Calculated properties

compound & case & method & remark & result \\
\hline
Ru(0001) (clean surface) & surface Ru atom (bonded to 9 Ru, and to N of the adsorbate; 0.1 Å above the adsorbate-free surface's top heavy atom; one of 2 alike) beside the adsorbed product of the step Ti(NMe2)4 → Ti(NMe2)3* + NMe2*, coverage 0.99 per nm² & r²SCAN on r²SCAN+rVV10 geometries & the product may have lower forms & ground-state QTAIM charge of Ru 0.12 e; Q$_{Bader}$ of Ru (final state, incl. core-hole charge) -0.16 e; initial-state ΔBE(Ru 3d5/2) range across like atoms (max − min) 0.06 eV \\
bare RuAl(110) & surface Ru atom (bonded to 6 Al and 4 Ru, and to Ti of the adsorbate; 0.1 Å below the adsorbate-free surface's top heavy atom) beside reacted TiCl4 (split into Cl3Ti (on Al and Ru) and Cl (on Al and Ru)), coverage 1.00 per nm² & r²SCAN on r²SCAN+rVV10 geometries & other products may be lower & ground-state QTAIM charge of Ru -1.92 e; Q$_{Bader}$ of Ru (final state, incl. core-hole charge) -1.83 e \\